According to transition-state theory on optB88-vdW//r²SCAN+rVV10, HfCl4 adsorbed on a full inhibitor layer of benzaldehyde (bound by benzaldehyde → C7H5O* + ½ H2; 2.0 per nm²), less one molecule per cell, on clean tungsten (110) surface (cell footprint 1.48 nm²) (remark: not checked against measurements; with estimated vibrations) has a Arrhenius activation energy of molecular desorption (250 °C) of 2.58 eV, a log10 of the rate constant of molecular desorption in s⁻¹ (150 °C) of -12.4, a log10 of the rate constant of molecular desorption in s⁻¹ (250 °C) of -6.5 and a log10 of the rate constant of molecular desorption in s⁻¹ (350 °C) of -2.5. According to transition-state theory on ωB97M-V//r²SCAN+rVV10, bis(cyclopentadienyl)ruthenium adsorbed on a full inhibitor layer of trimethoxy(propyl)silane (bound by Si(nPr)(OMe)3 + H* → SiC5H13O2* + CH4O; 2.8 per nm²), less one molecule per cell, on amorphous SiO2 with 4.1 OH per nm² (1.45 nm² cell) (remark: not checked against measurements; one patch of a glass that a learned potential made; the slab has a lower form; with estimated vibrations) has a Arrhenius activation energy of molecular desorption (250 °C) of 0.70 eV, a log10 of the rate constant of molecular desorption in s⁻¹ (150 °C) of 8.0, a log10 of the rate constant of molecular desorption in s⁻¹ (250 °C) of 9.6 and a log10 of the rate constant of molecular desorption in s⁻¹ (350 °C) of 10.7.